r²SCAN gives Mg2In2Sn intermetallic (C2/c, #15) an interband ε2 (3 eV) of 10 and an interband ε2 (5 eV) of 2.2. r²SCAN predicts that Nb2CuGa3 intermetallic (P6_3/mmc, #194) has an interband ε2 (3 eV) of 16 and an interband ε2 (5 eV) of 16.